DFT results

Task: estimate the r²SCAN result for CaCu2GaGe [Imm2].
Answer: atomic volume 17.4 Å³ per atom